Crystal & Symmetry & Case & Method & Remark & Result \\
\hline
Al$_{3}$Sc (scandium trialuminide) & Pm$\bar{3}$m & Zr replacing Al & DFT (r2SCAN) & - & Bader charge on Zr 0.49 e; μ(Zr) 0 Bohr magnetons; relaxation volume 13.7 Å³; closest Zr-Al contact 2.88 Å; closest Zr-Sc contact 2.98 Å \\
hydroxylated monoclinic ZrO$_{2}$($\bar{1}$11) surface (4.5 bridging OH/nm²) & - & surface Zr atom (bonded to 6 O, and to N of the adsorbate; 1.3 Å below the adsorbate-free surface's top heavy atom) beside intact adsorbed SiH(NMe2)3, coverage 0.75 per nm² & r2SCAN on r2SCAN+rVV10 geometries & a bond of the surface opens & ground-state partial charge on Zr from Bader analysis 2.65 e; Zr Bader charge (core-hole state, incl. hole charge) 2.67 e \\